Computed values

Crystal & Case & Method & Remark & Result \\
\hline
elementary step IrF$_6$* + Si* ⟶ IrF$_5$* + SiF* on Si-precovered Ir(211) at 3.7 Si per nm² & surface cell area 1.09 nm² & harmonic transition-state theory on optB88-vdW//rev-vdW-DF2 & the same calculation in rev-vdW-DF2 missed its lab check on clean surfaces' barriers; it may split as it lands; only an estimate, as no saddle converged; may be too fast, as any rise to the separated fragments isn't counted & log₁₀(k$_1$/s⁻¹), forward step, per site with θ = 1 for each adsorbed reactant, T = 200 °C 6.3; log₁₀(k$_1$/s⁻¹), forward step, per site with θ = 1 for each adsorbed reactant, T = 300 °C 7.4; log₁₀(k$_1$/s⁻¹), forward step, per site with θ = 1 for each adsorbed reactant, T = 400 °C 8.1 \\
H$_2$O(ads) → OH(ads) + H(ads) on Al-terminated Ni$_2$Al$_3$(10$\bar{1}$1) & - & harmonic transition-state theory on rev-vdW-DF2 & this method missed its lab check on barriers & log10(k$_1$/s⁻¹), forward step, T = 200 °C 11.1; log10(k$_1$/s⁻¹), forward step, T = 300 °C 11.3; log10(k$_1$/s⁻¹), forward step, T = 400 °C 11.4; log10(k$_{rev}$/s⁻¹) at 300 °C, per site at unit coverages -2.2; log₁₀ of the surface reaction probability per collision from the gas phase at 300 °C 0.0 \\
the reaction HCOOH* → HCO* + OH* on Mo(321) precovered with 3.0 (CH3)3CN per nm² & 1.67 nm² cell & harmonic transition-state theory on optB88-vdW//rev-vdW-DF2 & the same calculation in rev-vdW-DF2 missed its lab check on clean surfaces' barriers; the layer rearranges into a lower form than its reference; the layer has a lower arrangement that the search missed; counts from the reactant's rearranged layer; the top may be too high, as its layer is in a higher form than the reactant's; the search may have missed a lower arrangement of the layer & log10(k$_1$/s⁻¹), forward step, T = 200 °C 9.7; log10(k$_1$/s⁻¹), forward step, T = 300 °C 10.4; log10(k$_1$/s⁻¹), forward step, T = 400 °C 10.8 \\
reaction Rh(EtCp)(cod)* + H* → Rh(cod)* + EtCpH* on Rh(211) & EtCpH: 1-ethylcyclopentadiene, cod: 1,5-cyclooctadiene & harmonic transition-state theory on optB88-vdW//rev-vdW-DF2 & the same calculation in rev-vdW-DF2 missed its lab check on barriers; an adsorbate's ring lies on the surface, and has nearly left its metal; the saddle is only one stage's, and another may be higher; a lower path, on which other bonds change too, may exist; the barrier may be far too high, as the path may not begin at the reactant's lowest pose; DFT didn't follow the whole path & log₁₀(k$_1$/s⁻¹), forward step, per site with θ = 1 for each adsorbed reactant, T = 200 °C 1.3; log₁₀(k$_1$/s⁻¹), forward step, per site with θ = 1 for each adsorbed reactant, T = 300 °C 3.4; log₁₀(k$_1$/s⁻¹), forward step, per site with θ = 1 for each adsorbed reactant, T = 400 °C 4.8 \\
the reaction NH3* → NH2* + H* on Ru(10-15) precovered with 8.9 NH per nm² & 1.35 nm² cell & harmonic transition-state theory on rev-vdW-DF2 & this method missed its lab check on clean surfaces' barriers & log10(k$_1$/s⁻¹), forward step, T = 200 °C 2.5; log10(k$_1$/s⁻¹), forward step, T = 300 °C 4.5; log10(k$_1$/s⁻¹), forward step, T = 400 °C 5.9; log10(k$_{rev}$/s⁻¹) at 300 °C, per site at unit coverages 0.4; common logarithm of the reaction probability per surface collision from the gas phase at 300 °C, layer blocking not included -5.0 \\
on-surface decomposition of Al(N(CH$_3$)$_2$)2I* to Al(N(CH$_3$)$_2$)2* and I* on Al/Cu-terminated η2-CuAl(001) (b < c < a convention) & - & harmonic transition-state theory on r²SCAN+rVV10//rev-vdW-DF2 & the same calculation in rev-vdW-DF2 missed its lab check on barriers & log10(k$_1$/s⁻¹), forward step, T = 200 °C 6.3; log10(k$_1$/s⁻¹), forward step, T = 300 °C 7.5; log10(k$_1$/s⁻¹), forward step, T = 400 °C 8.3; log10(k$_{rev}$/s⁻¹) at 300 °C, per site at unit coverages 6.4; log₁₀ of the surface reaction probability per collision from the gas phase at 300 °C 0.0 \\
reaction Al(CH3)3* → Al(CH3)2* + CH3* on Al-terminated RuAl(100) precovered with 2.5 (EtCp) per nm² & surface cell area 1.61 nm² & harmonic transition-state theory on optB88-vdW//rev-vdW-DF2 & the same calculation in rev-vdW-DF2 missed its lab check on clean surfaces' barriers; the barrier may be far too high, as the path may not begin at the reactant's lowest pose; the saddle has no imaginary mode on a rigid slab; the layer rearranges into a higher form than its reference, and a lower one may exist; the search may have missed a lower arrangement of the layer & log10(k$_1$/s⁻¹), forward step, T = 200 °C 0.0; log10(k$_1$/s⁻¹), forward step, T = 300 °C 1.7; log10(k$_1$/s⁻¹), forward step, T = 400 °C 3.0 \\
reaction WBr* → W* + Br* on Si-terminated tetragonal WSi$_2$(112) precovered with 14.5 Si per nm² & surface cell area 1.24 nm² & harmonic transition-state theory on r²SCAN+rVV10//rev-vdW-DF2 & the same calculation in rev-vdW-DF2 missed its lab check on clean surfaces' barriers; the surface itself rearranges; the layer rearranges into a lower form than its reference; the barrier may be too high, as the path starts above the reactants' lowest state; the search may have missed a lower arrangement of the layer & log10(k$_1$/s⁻¹), forward step, T = 200 °C 5.1; log10(k$_1$/s⁻¹), forward step, T = 300 °C 6.3; log10(k$_1$/s⁻¹), forward step, T = 400 °C 7.2 \\
H loss from SiHCl$_3$* to give SiCl$_3$* and H* on the Si-terminated (10$\bar{1}$2) facet of NbSi$_2$ already carrying 6.5 Br adatoms per nm² & surface cell area 1.53 nm² & harmonic transition-state theory on rev-vdW-DF2 & this method missed its lab check on clean surfaces' barriers; the surface itself rearranges; the barrier may be too high, as the path starts above the reactants' lowest state; the layer rearranges into a higher form than its reference, and a lower one may exist; may be too fast, as any rise to the separated fragments isn't counted & log10(k$_1$/s⁻¹), forward step, T = 200 °C -1.9; log10(k$_1$/s⁻¹), forward step, T = 300 °C 0.5; log10(k$_1$/s⁻¹), forward step, T = 400 °C 2.1 \\
reaction AlH(dmap)* → Al(dmap)* + H* on Al/Cu-terminated θ-CuAl2(101) & dmap: 1-dimethylamino-2-propoxide & harmonic transition-state theory on r²SCAN+rVV10//rev-vdW-DF2 & the same calculation in rev-vdW-DF2 missed its lab check on barriers & log10(k$_1$/s⁻¹), forward step, T = 200 °C 9.5; log10(k$_1$/s⁻¹), forward step, T = 300 °C 10.1; log10(k$_1$/s⁻¹), forward step, T = 400 °C 10.5; log10(k$_{rev}$/s⁻¹) at 300 °C, per site at unit coverages 8.1 \\
reaction Pt(Cp)* + O* → Pt(cyclo[CCHCHCHCH])* + OH* on Pt(111) & - & harmonic transition-state theory on rev-vdW-DF2 & this method missed its lab check on barriers & log₁₀(k$_1$/s⁻¹), forward step, per site with θ = 1 for each adsorbed reactant, T = 200 °C 1.2; log₁₀(k$_1$/s⁻¹), forward step, per site with θ = 1 for each adsorbed reactant, T = 300 °C 3.0; log₁₀(k$_1$/s⁻¹), forward step, per site with θ = 1 for each adsorbed reactant, T = 400 °C 4.3 \\
reaction HN(CH3)2* → N(CH3)2* + H* on Al-terminated γ-TiAl(110) precovered with 8.8 C per nm² & surface cell area 1.37 nm² & harmonic transition-state theory on RPBE//rev-vdW-DF2 & the surface itself rearranges; the layer rearranges into a lower form than its reference; the layer has a lower arrangement that the search missed; counts from the reactant's rearranged layer; may include a further rebuilding of the surface; the layer is metastable & log10(k$_1$/s⁻¹), forward step, T = 200 °C 9.7; log10(k$_1$/s⁻¹), forward step, T = 300 °C 10.3; log10(k$_1$/s⁻¹), forward step, T = 400 °C 10.7 \\
the reaction AlH3(N(CH3)3)* → AlH3* + N(CH3)3* on Al/Ni-terminated NiAl(110) precovered with 3.7 (Cp) per nm² & 1.64 nm² cell & harmonic transition-state theory on r²SCAN+rVV10//rev-vdW-DF2 & the same calculation in rev-vdW-DF2 missed its lab check on clean surfaces' barriers; the layer rearranges into a higher form than its reference, and a lower one may exist; only an estimate, as no saddle converged; may be too fast, as any rise to the separated fragments isn't counted & log10(k$_1$/s⁻¹), forward step, T = 200 °C 5.0; log10(k$_1$/s⁻¹), forward step, T = 300 °C 6.6; log10(k$_1$/s⁻¹), forward step, T = 400 °C 7.8 \\
the reaction cyclo[CH2CH2CH2CH2CH2CH2]* → cyclo[CH2CH2CH2CH2CH2CH]* + H* on Si/Ti-terminated C54-TiSi2(131) (axes a < b < c) & - & harmonic transition-state theory on RPBE//rev-vdW-DF2 & - & log10(k$_1$/s⁻¹), forward step, T = 200 °C 1.4; log10(k$_1$/s⁻¹), forward step, T = 300 °C 3.3; log10(k$_1$/s⁻¹), forward step, T = 400 °C 4.7; log10(k$_{rev}$/s⁻¹) at 300 °C, per site at unit coverages 7.1; log₁₀ of the surface reaction probability per collision from the gas phase at 300 °C -13.4 \\
reaction Si2Cl6* → 2 SiCl3* on Co/Si-terminated CoSi(100) precovered with 2.6 Me-amd per nm² & 1.56 nm² cell, Me-amd: N,N'-dimethylacetamidinate & harmonic transition-state theory on RPBE//rev-vdW-DF2 & the barrier may be too high, as the path starts above the reactants' lowest state; the barrier may be too low, as DFT didn't follow the whole path; may be too fast, as any rise to the separated fragments isn't counted; the reactant is unbound in this method, so this means little & log10(k$_1$/s⁻¹), forward step, T = 200 °C 7.5; log10(k$_1$/s⁻¹), forward step, T = 300 °C 8.7; log10(k$_1$/s⁻¹), forward step, T = 400 °C 9.5 \\
CH$_2$CHCH(ads) → C$_2$H$_2$(ads) + CH$_2$(ads) on mixed-terminated (Co/Si) CoSi$_2$(110) & - & harmonic transition-state theory on RPBE//rev-vdW-DF2 & - & log10(k$_1$/s⁻¹), forward step, T = 200 °C -0.1; log10(k$_1$/s⁻¹), forward step, T = 300 °C 2.2; log10(k$_1$/s⁻¹), forward step, T = 400 °C 3.9; log10(k$_{rev}$/s⁻¹) at 300 °C, per site at unit coverages 1.9 \\